Calculated properties

When gaseous Cr(CO)5(OH2) (name: aquapentacarbonylchromium) is calculated with G0W0@ωB97X-D3(BJ)//ωB97X-D3(BJ) (remark: not checked against measurements), the binding energy of occupied level 1 (counted from the highest, with levels of like energy grouped) is 7.4 eV, the binding energy of occupied level 2 (counted from the highest, with levels of like energy grouped) is 7.8 eV, the binding energy of occupied level 3 (counted from the highest, with levels of like energy grouped) is 13.7 eV, the binding energy of occupied level 4 (counted from the highest, with levels of like energy grouped) is 14.2 eV, the binding energy of occupied level 5 (counted from the highest, with levels of like energy grouped) is 14.3 eV and the binding energy of occupied level 6 (counted from the highest, with levels of like energy grouped) is 14.9 eV. We ran G0W0@ωB97X-D3(BJ)//ωB97X-D3(BJ) on gaseous Ga(NH2)3 (name: triamidogallium) and found that its binding energy of occupied level 1 (counted from the highest, with levels of like energy grouped) is 9.4 eV. We ran G0W0@ωB97X-D3(BJ)//ωB97X-D3(BJ) on gaseous GeCl3Br (name: bromotrichlorogermane) and found that its binding energy of occupied level 1 (counted from the highest, with levels of like energy grouped) is 11.6 eV, its binding energy of occupied level 2 (counted from the highest, with levels of like energy grouped) is 12.3 eV, its binding energy of occupied level 3 (counted from the highest, with levels of like energy grouped) is 12.5 eV, its binding energy of occupied level 4 (counted from the highest, with levels of like energy grouped) is 13.0 eV, its binding energy of occupied level 5 (counted from the highest, with levels of like energy grouped) is 14.5 eV and its binding energy of occupied level 6 (counted from the highest, with levels of like energy grouped) is 14.8 eV. We ran G0W0@ωB97X-D3(BJ)//ωB97X-D3(BJ) on gaseous SiCl(NH2)2 (name: diamidochlorosilicon) (remark: not checked against measurements) and found that its binding energy of occupied level 1 (counted from the highest, with levels of like energy grouped) is 8.1 eV, its binding energy of occupied level 2 (counted from the highest, with levels of like energy grouped) is 10.5 eV, its binding energy of occupied level 3 (counted from the highest, with levels of like energy grouped) is 10.7 eV, its binding energy of occupied level 4 (counted from the highest, with levels of like energy grouped) is 11.1 eV, its binding energy of occupied level 5 (counted from the highest, with levels of like energy grouped) is 11.8 eV and its binding energy of occupied level 6 (counted from the highest, with levels of like energy grouped) is 12.1 eV.